Calculated properties

With r2SCAN+rVV10, we obtain for cubic AsTeCl [No. 216] an E_f of -0.3 eV atom⁻¹.
With r²SCAN, we obtain for orthorhombic ZrSbAs [No. 58] an E_f of -0.8 eV atom⁻¹.
With r²SCAN, we obtain for Hf2Mn3SiH3 [R3m] an E_f of -0.4 eV atom⁻¹.
With r²SCAN, we obtain for olivine lithium magnesium orthophosphate an E_f of -2.8 eV atom⁻¹.
With r²SCAN, we obtain for rhombohedral K3CS3Cl [No. 167] an E_f of -1.1 eV atom⁻¹.
Calculations on GeNbSbO5 [P1] with r2SCAN+rVV10 yield an E_f of -2.1 eV atom⁻¹.
Experimentally, In2S3 (I41/amd) has a formation enthalpy of -82.8 kcal/mol (Knudsen mass spectrometry). Calculations on tetragonal diindium trisulfide [No. 141] with r²SCAN yield an E_f of -0.8 eV atom⁻¹.
With r²SCAN, we obtain for rhombohedral Co3NiCu6 [No. 166] an E_f of 0.0 eV atom⁻¹.
Calculations on InNb3O6 [P21] with r²SCAN yield an E_f of -2.5 eV atom⁻¹.
In experiments on Mg2SiO4 (Fd-3m), the formation enthalpy is -2127 kJ/mol, or -3.1492 eV/atom (ringwoodite, 298 K). Calculations on cubic dimagnesium silicate [No. 227] with HSEsol yield an E_f of -3.0 eV atom⁻¹.
Calculations on Ca2MgO3 [Pmn21] with r²SCAN yield an E_f of -3.1 eV atom⁻¹.
Calculations on monoclinic KTlBiF6 [No. 7] with r²SCAN yield an E_f of -2.5 eV atom⁻¹.
Calculations on CuHg3AlO5 [P-1] with r2SCAN+rVV10 yield an E_f of -1.2 eV atom⁻¹.
Calculations on Cr5B4 [P-4m2] with r²SCAN yield an E_f of -0.3 eV atom⁻¹.
With r²SCAN, we obtain for RuSi3 [C2/m] an E_f of -0.1 eV atom⁻¹.
With r²SCAN, we obtain for Co3SnSi [P4/nmm] an E_f of -0.1 eV atom⁻¹.
Calculations on Y2MoO6 [P-421m] with r2SCAN+rVV10 yield an E_f of -3.2 eV atom⁻¹.
Calculations on trigonal ZnGaAlAs2Se [No. 156] with HSE yield an E_f of -0.6 eV atom⁻¹.
With r²SCAN, we obtain for orthorhombic Ba2Fe3PdAs4 [No. 72] an E_f of -0.7 eV atom⁻¹.
Calculations on MgNpRuO6 [P-31c] with r²SCAN yield an E_f of -2.4 eV atom⁻¹.
With r2SCAN+U+rVV10, we obtain for rhombohedral ZnMn2UO6 [No. 146] an E_f of -2.5 eV atom⁻¹.
Calculations on Cs2RbScF6 [Fm-3m] with r²SCAN yield an E_f of -3.6 eV atom⁻¹.
With r²SCAN, we obtain for tetragonal bismuth cobaltate [No. 99] an E_f of -1.3 eV atom⁻¹.
With r²SCAN, we obtain for TaVCrB2 [I4/m] an E_f of -0.7 eV atom⁻¹.